trigonal CsRbAg2Te2 in P-3m1, No. 164 by PBEsol (remark: without LO-TO splitting) => top optical phonon 141 cm-1
Sc2RuPd in P4/mmm by PBEsol => bulk modulus 141 GPa